First-principles data

baddeleyite-type HfO2, W_Hf–Ba_Hf center, charge state -1, total spin 1/2, approximate point group C1
functional: r²SCAN on HSE06 geometries
net spin on all the Ba atoms: 0.00 electrons
net spin on all the Hf atoms: 0.04 electrons
net spin on all the O atoms: 0.21 electrons
net spin on all the W atoms: 0.75 electrons